Computed values

SeTeW (space group No. 160)
functional: PBE0@PBE
theoretical direct gap E_g,dir: 2.572 eV

BaKNbO6Pb (space group No. 216)
functional: PBEsol
G_Hill: 81.84 GPa
polycrystalline Young's modulus (Hill): 206.7 GPa
elastic constant C11: 281.0 GPa
elastic constant C12: 77.43 GPa
elastic constant C44: 70.72 GPa

MoO3 (space group Cmcm), at 2 GPa
functional: rev-vdW-DF2
cell length a: 3.758 angstrom
unit cell dimension b: 13.74 angstrom
lattice parameter c: 3.747 angstrom
volumetric mass density: 4.943 g/cc
mean distance to the closest neighbouring atom: 1.800 angstrom
minimum first-shell distance around O: 1.679 angstrom
experiment: MoO3 (molybdite, orthorhombic, Pnma) at ambient pressure: density = 4.692 g/cm³ (294 K)

rock-salt PbSe
functional: PBE
remark: without LO-TO splitting
top zone-centre optical mode: 32 1/cm
experiment: zone-centre TO phonon = 44 cm⁻¹ (NaCl type, 77 K)

4H-ZnS (space group P63mc), +1.6% biaxial strain in the (0001) plane, other dimensions held
functional: Stillinger-Weber (force field)
min. optical phonon freq. at Γ (imag. as negative): 52.77 1/cm

InB2N2P (space group P3m1)
functional: PBEsol
remark: doubtful: the cell is unstable against strain in DFT
elastic constant C11: 89.38 GPa
elastic constant C12: 279.9 GPa
elastic constant C13: 102.2 GPa
elastic constant C33: 446.8 GPa
elastic constant C44: 74.26 GPa

CHf6N3 (space group No. 6)
functional: PET-OMAD-S (machine-learned potential)
G_Hill: 109.6 GPa
polycrystalline Young's modulus (Hill): 275.4 GPa
VRH Poisson's ratio: 0.256
longitudinal wave velocity of the polycrystalline aggregate: 4.972 km/s
transverse sound velocity v_t of the polycrystalline aggregate: 2.846 km/s
Debye temperature from elastic constants: 392.4 K

Ag5LiSn2 (space group No. 6)
functional: PET-MAD-S 1.6 (machine-learned potential)
min. optical phonon freq. at Γ (imag. as negative): 63.00 1/cm